First-principles data

[PET-MAD-S 1.6+D3(BJ) (machine-learned potential)] Br6PdSr (R-3, No. 148): lowest optical phonon at the zone centre (negative if imaginary) = 56.18 cm⁻¹
[r2SCAN+D3(BJ)+SOC] ordered Cd0.5Hg0.25Zn0.25Te0.25Se0.5S0.25 (Pm, No. 6): energy of mixing from Cd2HgZnSe3S and Cd2HgZnTe3S in the Pmm2 structure = 8.833 meV/atom
[HSE06 hybrid DFT] AgAs4Li3Sr4 (I-42m, No. 121): energy of mixing from LiSrAs and AgSrAs in the P4/nmm structure = -5.861 meV/atom
[r2SCAN0] RbBe4As3 (P4/mmm): calculated band gap = 2.0 eV
[DFT (PBEsol)] Cl2Cs2F4Se (I4/m, No. 87): lowest optical phonon at the zone centre (negative if imaginary) = 17.99 cm⁻¹, mean electronic relative permittivity = 2.460, long-wavelength refractive index (mean over directions) = 1.569, birefringence (extraordinary less ordinary index) = 0.159
[DFT (PBEsol)] AgMo6Ni (Pm-3, No. 200): shear modulus (Hill average) = 86.68 GPa, Young's modulus (Hill average) = 233.5 GPa, elastic constant C11 = 472.3 GPa, elastic constant C12 = 145.7 GPa, elastic constant C44 = 55.09 GPa, Poisson's ratio (Hill average) = 0.347
[DFT (PBEsol)] Al4Cu2NiPt (Pmmm, No. 47): density of states within about 0.2 eV of the Fermi level = 0.235 states/eV per atom, shear modulus (Hill average) = 62.80 GPa, Young's modulus (Hill average) = 166.3 GPa, Poisson's ratio (Hill average) = 0.324, longitudinal speed of sound in a polycrystal = 5.556 km/s, transverse speed of sound in a polycrystal = 2.833 km/s
[DFT-LDA] PbSi3 (C2/m, No. 12) (remark: doubtful: it includes the strain energy of another functional's geometry): energy of formation = 0.3 eV/atom